Simulation summary

calcium iridate in No. 63 | LDA (remark: doubtful: it includes the strain energy of another functional's geometry) | formation enthalpy -2.18 eV per atom
MgPbSe2 in No. 156 | LDA | crystallographic density Dx 5.281 g/cm^3 | average distance from each atom to its closest neighbor 2.633 Å | unit cell dimension a 4.215 Å | c 7.961 Å | average distance from the Pb site to its 4 nearest neighbors 2.914 Å
Ga5Al3P4As4 in Cm | SevenNet-l3i5+D3(BJ) (machine-learned potential) | θD from the mean sound velocity 346.2 K
Sr2RuSnO6 in No. 12, (100) in-plane biaxial strain of +2% | LDA | electronic DOS in a window of about ±0.2 eV centered on the Fermi energy 0.515 states/eV per atom | spin polarisation in the vicinity of the Fermi level -95.96 % | highest spin moment of any atom 1.220 Bohr magnetons